Computed values

gas-phase electron-impact dissociative ionization e + GaBr3 → GaBr2⁺ + Br + 2e by ωB97M-V//ωB97X-D3(BJ) (remark: not checked against measurements) -> thermodynamic threshold energy at 0 K 11.22 eV
AlN (P6_3mc), Al primary knock-on atom (PKA), wurtzite phase, PKA bonded to 4 N, 192 atoms, T = 0 K, launched ~3° off the direction opposite one of its bonds, 67° off the vector to a bonded neighbor and 72° off the c-axis, aimed to miss the Al atom 4.2 Å ahead by 1.3 Å by r²SCAN molecular dynamics (remark: not checked against measurements; from the kinematics of one head-on collision with a free atom) -> kinematic threshold energy E_th of incident H ions for any lasting lattice damage 205 eV, kinematic threshold energy E_th of incident He ions for any lasting lattice damage 63.1 eV, kinematic threshold energy E_th of incident B ions for any lasting lattice damage 34.8 eV, kinematic threshold energy E_th of incident F ions for any lasting lattice damage 29.3 eV, kinematic threshold energy E_th of incident Ar ions for any lasting lattice damage 29.5 eV, kinematic threshold energy E_th of incident As ions for any lasting lattice damage 36.5 eV
Ir(111), with a quarter layer of O in fcc hollows (2×2), Cl atom (bonded to Ta, and to Ir of the surface; one of 2 alike) of intact adsorbed TaCl5, coverage 0.98 per nm² by r²SCAN+rVV10 (remark: at best metastable, as a reacted form is lower; a bond of the surface opens) -> bonded Cl–Ta distance 2.61 Å, d(Cl–Ir_surf) 2.37 Å, height z (z = 0 at the top heavy atom of the adsorbate-free surface) 1.2 Å
a parallel bilayer of boron phosphide on WS2 in AbA Bc stacking, sites lettered from the bottom, anions in capitals, strained to a common lattice by DFT (LDA) (remark: not checked against measurements) -> VB edge position relative to E_vac on the upper side -5.319 eV, energy of the conduction band bottom with the top-side vacuum level set to zero -4.592 eV
gaseous Sn(SiH3)3⁺, singlet, cation of: tris(silyl)tin by ωB97X-D3(BJ) -> tin–silicon distance (centre to ligand) 2.555 Å, ∠Si–Sn–Si 120 deg
(001) face of silicon (2×1 structure, rest of the surface covered with H), band of the symmetric Si-H stretch of SiH3 bonded to Ge (one mode per cell) at the reacting site after the step SiH4(g) → SiH3* + H* (at the two atoms of one dimer (bare Ge and bare Ge)), slab model with a cell area of 2.4 nm² by DFT-PBEsol (remark: the product may have lower forms) -> average length of the stretching bonds 1.499 Å
perovskite SrTiO3 with 1 Bi_Sr and 1 Na_Sr substitutions in 4 formula units, lowest-energy configuration found, zero stress, space group Pm, pseudocubic axes a ≤ b ≤ c, single-domain response at 0 K and constant strain by DFT (LDA) (remark: the same calculation in r2SCAN+rVV10 missed its lab check; the cell is polar, so this may be a frozen ferroelectric's response; omits the quantum motion that keeps real SrTiO3 non-polar) -> minimum principal static relative permittivity 43.1, intermediate principal component of the diagonalized static dielectric tensor 107, largest principal component of the total (electronic + ionic) static dielectric tensor 125
F_N in free-standing monolayer h-BN by DFT-HSE06 (remark: depends on the cell's size; a lower bound, as the guest's own compounds aren't counted; not checked against measurements) -> formation energy of the neutral defect under B-rich conditions, with μ_F referenced to F2 gas -0.49 eV, formation energy of the neutral defect under N-rich conditions, with μ_F referenced to F2 gas 2.18 eV
clean TiO2(110) (rutile), reaction Ti* + 2 BF3(g) → [2 B in Ti's place, with 2 F adsorbed]* + TiF4(g) at a top Ti atom (originally bonded to 5 O), in-plane supercell area: 1.15 nm2 by RPBE//r²SCAN+rVV10 (remark: not checked against measurements; sensitive to the slab's thickness; the new atom lies far from the old one's site) -> conversion energy ΔE_conv -1.00 eV
CoSi2 (Fm-3m), interstitial Cu (Cu_{i}) diffusion by PBEsol on r²SCAN geometries (remark: not checked against measurements; a lower, disordered structure isn't counted) -> E_m (3D) 2.95 eV, highest saddle-point energy along the Cu diffusion path relative to bulk Cu 3.47 eV, energy of the true interstitial relative to the lowest-energy configuration, in which it occupies a host site 0.26 eV, migration barrier for purely interstitial diffusion, without occupying a host lattice site 4.02 eV
additional aluminum atom in the amorphous La2Si2O7 matrix, total charge +1, sample mean over the set of cells by DD-PBE0 on r²SCAN geometries (remark: not checked against measurements; a learned potential made the glass; a saddle is unconfirmed; a lower path may be missing) -> overall barrier to travel 10 Å from the most stable position 3.85 eV
Al(CH3)2Cl adsorbed on the CH3-precovered Al-terminated θ-CuAl2(001) surface (6.8 CH3/nm²), periodic surface cell of 1.46 square nanometres by rev-vdW-DF2 (remark: this method missed its lab check on clean surfaces; the surface itself rearranges; it binds differently on the clean surface) -> ΔΔE_ads vs. clean surface (positive = weaker binding) 0.78 eV
P + Ar system (two neutral atoms in free space), lowest-energy state found, classical scattering from the repulsive branch, as a function of c.m. collision energy by scalar-relativistic PBE0 (remark: not checked against measurements) -> momentum transfer cross-section σ_mt at a collision energy of 100 eV 3.37 Å², momentum transfer cross-section σ_mt at a collision energy of 300 eV 1.86 Å², momentum transfer cross-section σ_mt at a collision energy of 1000 eV 0.796 Å², momentum transfer cross-section σ_mt at a collision energy of 3000 eV 0.340 Å²
monoclinic ZrO2 (P21/c), Fe on Zr's site, charge -1, spin 5/2, about C1 symmetry, nucleus: Zr with 7 O at 2.03 to 2.31 Å, 3.83 Å from the atom with the most spin by r²SCAN on HSE06 geometries (remark: hardly checked against measurements for such a metal; the isotropic part lacks core polarization; in a test radical the isotropic part was over 25% off the all-electron value) -> anisotropic component (A∥ − A_iso)/2 of the ⁹¹Zr hyperfine tensor -0.46 MHz
amorphous phase of Si3N4, reaction Si-N + HF → Si-F + H-N of one molecule with one Si-N bond, local geometry of one bond selected for a low transition state: length 1.78 Å, Si–N–Si angles involving it 116° and 125°, 4 N nearest neighbours at the attacked Si, 3 Si at the leaving N by r²SCAN on r²SCAN+rVV10 geometries (remark: not checked against measurements; a learned potential made the glass) -> ΔE(free molecule + empty glass → pre-reaction complex) 0.31 eV
gas-phase dissociation InEt(hmds) → InEt + hmds, hmds: bis(trimethylsilyl)amido by B2GP-PLYP-D3(BJ)//ωB97X-D3(BJ) (remark: not checked against measurements) -> bond dissociation energy D_0 2.22 eV